DFT results

Task: estimate the HSE06//r2SCAN+rVV10 result for a rearranged form of fluorinated β-Ga2O3(010), with terminal F and bridging F, after replacing 4.4 O per nm² by 2 F each (1.37 nm² slab cell) (remark: a rebuilt layer, which a real surface needn't reach).
Answer: change in the vacuum level from the unmodified surface, with potentials aligned deep in the slab 0.23 eV

Task: estimate the RPBE//r2SCAN+rVV10 result for hydroxylated m-HfO$_{2}$ (001) surface, bridging OH density 7.6 nm⁻², following replacement of 5.7 OH nm⁻² by Cl (1.05 nm² slab cell).
Answer: change in the vacuum level from the unmodified surface, with potentials aligned deep in the slab 1.45 eV